First-principles data

| crystal | space group | case | functional | remark | ρλ (constant λ, from direction-averaged σ) [×10⁻¹⁶ Ω m²] |
|---|---|---|---|---|---|
| TaS3 | C2/m | r2SCAN structure, axes b < c < a | LAK | without dispersion, so weakly bound layers or chains may lie too far apart | 69.3 |